Benchmark for C40 WSi2

Lattice constant c. Calculations give 6.646 Å with GGA-PBE, 6.611 Å with GGA-PBEsol and 6.61 Å with r²SCAN. Experiment gives 6.414 Å (CrSi2 type, hexagonal, 300 K).

Lattice constant a. Calculations give 4.583 Å with GGA-PBEsol, 4.614 Å with GGA-PBE and 4.58 Å with r²SCAN. Measurements give 4.61 Å (hexagonal C40, metastable phase) and 4.614 Å (CrSi2 type, hexagonal, 300 K).

Density. Calculations give 9.945 g/cm³ with GGA-PBEsol, 9.948 g/cm³ with r²SCAN and 9.757 g/cm³ with GGA-PBE. In the lab it is 10.12 g/cm³ (CrSi2 type (C40), X-ray density).